HF attack on Si(OH)3-OH in water with cleavage of the Si-O bond, 3 added explicit waters, c(etchant) = 1 mol/L, along the associative path | PBE0-D3(BJ)/SMD//B3LYP-D4 (remark: this method missed its lab check) | ΔG‡(25 °C, largest rise from reactants or any earlier minimum): 66.2 kJ/mol | log10 k (Eyring, per bond, k in s⁻¹, 25 °C, 1 M etchant): 1.2
aqueous cleavage of the Ge-Si bond of GeH-Si at a corner of a ten-atom cage cut from silicon and capped with H, as on a (111) face, with Si elsewhere (a cluster model of SiGe) by HF, reactants plus 3 explicit H2O, etchant conc. 1 M, direct non-adduct route | ωB97M-V/C-PCM//B3LYP-D4 (remark: this method missed its lab check; ωB97M-V's barriers for Ge and SiGe are far above those from measured etch rates) | ΔG‡(25 °C, largest rise from reactants or any earlier minimum): 202.9 kJ/mol | log10 k (Eyring, per bond, k in s⁻¹, 25 °C, 1 M etchant): -22.7
aqueous Ge–H oxidation of GeF3-H with HO2⁻ as the oxidizing agent, 3 addl. explicit H2O, 1 M etchant, alt. path (not lowest found), stepwise oxidation | PBE0-D3(BJ)/SMD//B3LYP-D4 (remark: this method missed its lab check; rough, as a constrained structure stands in for a saddle; ωB97M-V's barriers for Ge and SiGe are far above those from measured etch rates) | ΔG‡(25 °C, largest rise from reactants or any earlier minimum): 112.1 kJ/mol
Si-O bond breaking by HF + H3O⁺ (aqueous, SiO_xN_y cluster model Si(NHSiH3)2(OH)-OSiH3), reactants plus 3 explicit H2O, preformed etchant complex conc. 1 M, associative mechanism | LC-ωPBE-D3(BJ)/SMD//B3LYP-D4 (remark: this method missed its lab check) | ΔG‡(25 °C, largest rise from reactants or any earlier minimum): 47.6 kJ/mol | log10 k (Eyring, per bond, k in s⁻¹, 25 °C, 1 M preassociated etchant): 4.5
aqueous acid attack by H3O⁺ on cluster-modeled GaP (Ga(OH)2(H2O)-PH2) with hydrolytic Ga-P bond rupture, 1 further explicit water, etchant at 1 mol/L, hydrolysis | LC-ωPBE-D3(BJ)/SMD//B3LYP-D4 (remark: this method missed its lab check; the metal has fewer neighbors than in many solids, so may react far more easily than its film; the metal may hold too few waters; with so few waters the separated reactants lie too high, so the etchant seems too reactive; ωB97M-V's barriers on metals are below measured ones) | ΔG‡(25 °C, largest rise from reactants or any earlier minimum): 49.0 kJ/mol | log10 k (Eyring, per bond, k in s⁻¹, 25 °C, 1 M etchant): 4.2
aqueous cleavage of the Si-As bond of Si(OH)3-AsH2 (a cluster model of arsenic-doped silicon) by F⁻, 3 added explicit waters, c(etchant) = 1 mol/L, along the associative path | r2SCAN-D4/SMD//B3LYP-D4 (remark: this method missed its lab check) | ΔG‡(25 °C, largest rise from reactants or any earlier minimum): 35.8 kJ/mol | log10 k (Eyring, per bond, k in s⁻¹, 25 °C, 1 M etchant): 6.5
aqueous cleavage of the Sn-O bond of Sn(OH)3-OZn(OH)(H2O)2 (a cluster model of an oxide of In, Ga, Zn or Sn, such as IGZO or ITO) by HF2⁻, pathway with the entering group first bound to the metal, at 1 M etchant with 3 more explicit waters | ωB97M-V/SMD//B3LYP-D4 (remark: this method missed its lab check; the metal has fewer neighbors than in many solids, so may react far more easily than its film; the metal may hold too few waters; ωB97M-V's barriers on metals are below measured ones; forms with a further bridge, which can be much lower, were left out) | effective activation Gibbs energy at 25 °C (maximum rise above the lowest preceding minimum, reactants and off-path minima included): 66.8 kJ/mol | log10 k (Eyring, per bond, k in s⁻¹, 25 °C, 1 M etchant): 1.1
the aqueous cleavage of the B-N bond of B(OH)2-NHBH2 (a cluster model of boron nitride) by acid hydrolysis with H3O⁺, 3 further explicit waters, etchant at 1 mol/L, associative path | LC-ωPBE-D3(BJ)/SMD//B3LYP-D4 (remark: this method missed its lab check; probably too high, as the hydronium must stay beside the bond) | ΔG‡(25 °C, largest rise from reactants or any earlier minimum): 99.8 kJ/mol | log10 k (Eyring, per bond, k in s⁻¹, 25 °C, 1 M etchant): -4.7
aqueous reaction between the HF2⁻ anion and SiH3-Br that breaks the Si–Br bond, 3 added explicit waters, c(etchant) = 1 mol/L, along the associative path | ωB97M-V/SMD//B3LYP-D4 (remark: this method missed its lab check; rough, as its top isn't a saddle) | ΔG‡(25 °C, largest rise from reactants or any earlier minimum): 28.6 kJ/mol | log10 k (Eyring, per bond, k in s⁻¹, 25 °C, 1 M etchant): 7.8
Ge–Si bond cleavage in Ge(GeH3)(SiH3)(OH)-SiH3 (a cluster model of SiGe) by OH⁻ in aqueous solution, 3 added explicit waters, c(etchant) = 1 mol/L, along the associative path | ωB97M-V/SMD//B3LYP-D4 (remark: this method missed its lab check; ωB97M-V's barriers for Ge and SiGe are far above those from measured etch rates) | ΔG‡(25 °C, largest rise from reactants or any earlier minimum): 88.3 kJ/mol | log10 k (Eyring, per bond, k in s⁻¹, 25 °C, 1 M etchant): -2.7 | per-bond log_10(k_TST/L mol⁻¹ s⁻¹) at 25 °C in the dilute limit: -2.7
cleavage of the Si–N bond of the silicon nitride cluster model Si(NH2)F2-NH2 by HF in aqueous solution, 3 added explicit waters, c(etchant) = 1 mol/L, along the associative path | ωB97M-V/C-PCM//B3LYP-D4 (remark: this method missed its lab check; ωB97M-V's Si-N barriers are far below those from measured etch rates) | ΔG‡(25 °C, largest rise from reactants or any earlier minimum): 49.8 kJ/mol | log10 k (Eyring, per bond, k in s⁻¹, 25 °C, 1 M etchant): 4.1
aqueous cleavage of the As-O bond of As(OH)2-OAs(OH)2 (a cluster model of the native oxide of a III-V compound of As) by water, +3 explicit H2O, pure H2O, direct, no adduct, not the lowest path found | LC-ωPBE-D3(BJ)/SMD//B3LYP-D4 (remark: this method missed its lab check) | ΔG‡(25 °C, largest rise from reactants or any earlier minimum): 91.9 kJ/mol
Si–Ge bond oxidation by peracetic acid in water (SiHF2–GeH3 cluster model of SiGe), multistep oxidation in 1 M etchant with 3 extra explicit solvent waters | LC-ωPBE-D3(BJ)/SMD//B3LYP-D4 (remark: this method missed its lab check; ωB97M-V's barriers for Ge and SiGe are far above those from measured etch rates) | ΔG‡(25 °C, largest rise from reactants or any earlier minimum): 64.1 kJ/mol | log10 k (Eyring, per bond, k in s⁻¹, 25 °C, 1 M etchant): 1.6
Ga–P bond cleavage in Ga(OH)2(H2O)-PH2 (GaP cluster model) by acetic acid in aqueous solution, pathway with the entering group first bound to the metal, at 1 M etchant with 3 more explicit waters | ωB97M-V/SMD//B3LYP-D4 (remark: this method missed its lab check; the metal has fewer neighbors than in many solids, so may react far more easily than its film; the metal may hold too few waters; ωB97M-V's barriers on metals are below measured ones) | ΔG‡(25 °C, largest rise from reactants or any earlier minimum): 73.6 kJ/mol | log10 k (Eyring, per bond, k in s⁻¹, 25 °C, 1 M etchant): -0.1
OH⁻-mediated Si–O bond breaking with N(CH3)4⁺ participation in the SiO2 model compound SiF3-OSiH3 in water, 3 extra explicit H2O, [preassociated etchant] = 1 M, associative alternative to the lowest-energy path found | r2SCAN-D4/SMD//B3LYP-D4 (remark: this method missed its lab check; rough, as a constrained structure stands in for a saddle) | ΔG‡(25 °C, largest rise from reactants or any earlier minimum): 62.8 kJ/mol
aqueous cleavage of the Si-N bond of SiCl(OH)2-NHSiH3 (a cluster model of nitride with leftover Cl) by acid hydrolysis with H3O⁺, 3 added explicit waters, c(etchant) = 1 mol/L, along the associative path | PBE0-D3(BJ)/SMD//B3LYP-D4 (remark: this method missed its lab check; ωB97M-V's Si-N barriers are far below those from measured etch rates) | ΔG‡(25 °C, largest rise from reactants or any earlier minimum): 57.7 kJ/mol | log10 k (Eyring, per bond, k in s⁻¹, 25 °C, 1 M etchant): 2.7
aqueous cleavage of the Si-N bond of Si(OH)2-NH in the ring Si(OH)2NH(SiH2NH) (a cluster model of silicon nitride) by F⁻, 3 added explicit waters, c(etchant) = 1 mol/L, along the associative path | ωB97M-V/SMD//B3LYP-D4 (remark: this method missed its lab check; ωB97M-V's Si-N barriers are far below those from measured etch rates) | ΔG‡(25 °C, largest rise from reactants or any earlier minimum): 34.0 kJ/mol | log10 k (Eyring, per bond, k in s⁻¹, 25 °C, 1 M etchant): 6.8 | per-bond log_10(k_TST/L mol⁻¹ s⁻¹) at 25 °C in the dilute limit: 6.8
hydrolytic Si–O scission aided by H2SO4(aq) in the Si(OSiH3)2(CH3)-OSiH3 cluster representing a low-k SiCOH dielectric, 3 extra explicit H2O, [preassociated etchant] = 1 M, associative alternative to the lowest-energy path found | ωB97M-V/C-PCM//B3LYP-D4 (remark: this method missed its lab check) | ΔG‡(25 °C, largest rise from reactants or any earlier minimum): 94.2 kJ/mol
the aqueous cleavage of the Si-C bond of SiF3-CH3 (a cluster model of a low-k organosilicate) by water, 2 further explicit waters, in pure water, an alternative to the lowest path found, associative path | DLPNO-CCSD(T)/CBS//B3LYP-D4 plus ωB97M-V/SMD solvation (remark: this method missed its lab check) | ΔG‡(25 °C, largest rise from reactants or any earlier minimum): 177.3 kJ/mol
oxidation of the Si–Si bond in the silicon cluster model SiH(SiH3)(OH)-SiH3 by HO2⁻ in aqueous solution, multistep oxidation in 1 M etchant with 3 extra explicit solvent waters | ωB97M-V/SMD//B3LYP-D4 (remark: this method missed its lab check) | ΔG‡(25 °C, largest rise from reactants or any earlier minimum): 28.8 kJ/mol | log10 k (Eyring, per bond, k in s⁻¹, 25 °C, 1 M etchant): 7.7
wet-chemical Si-Ge bond oxidation in SiGe (Si(GeH3)(OH)2-GeH3 cluster) by aqueous H2O2 containing HF, 3 further explicit waters, etchant at 1 mol/L, its parts already together, an alternative to the lowest path found, multistep oxidation | ωB97M-V/SMD//B3LYP-D4 (remark: this method missed its lab check; ωB97M-V's barriers for Ge and SiGe are far above those from measured etch rates) | ΔG‡(25 °C, largest rise from reactants or any earlier minimum): 92.1 kJ/mol
Si(GeH3)(OH)2-GeH3 + 2 HF reaction (aqueous, Si-Ge cleavage, SiGe cluster model), reactants plus 3 explicit H2O, preformed etchant complex conc. 1 M, associative mechanism | r2SCAN-D4/SMD//B3LYP-D4 (remark: this method missed its lab check; ωB97M-V's barriers for Ge and SiGe are far above those from measured etch rates) | ΔG‡(25 °C, largest rise from reactants or any earlier minimum): 58.6 kJ/mol | log10 k (Eyring, per bond, k in s⁻¹, 25 °C, 1 M preassociated etchant): 2.5
water attack on cluster-modeled Ga2O3 (GaF2(H2O)-OGa(OH)2(H2O)) with Ga-O bond rupture in aqueous solution, 3 extra explicit H2O, pure water, hydrolysis reaction | r2SCAN-D4/SMD//B3LYP-D4 (remark: this method missed its lab check; the metal has fewer neighbors than in many solids, so may react far more easily than its film; the metal may hold too few waters; ωB97M-V's barriers on metals are below measured ones; forms with a further bridge, which can be much lower, were left out) | ΔG‡(25 °C, largest rise from reactants or any earlier minimum): 35.4 kJ/mol | log10(k_Eyring/s⁻¹) per bond at 25 °C in pure water: 6.6
aqueous cleavage of the Si-H bond of Si(SiH3)(CH3)(OH)-H (a cluster model of silicon with carbon) by F⁻, 3 added explicit waters, c(etchant) = 1 mol/L, along the associative path | LC-ωPBE-D3(BJ)/SMD//B3LYP-D4 (remark: this method missed its lab check) | ΔG‡(25 °C, largest rise from reactants or any earlier minimum): 94.3 kJ/mol | log10 k (Eyring, per bond, k in s⁻¹, 25 °C, 1 M etchant): -3.7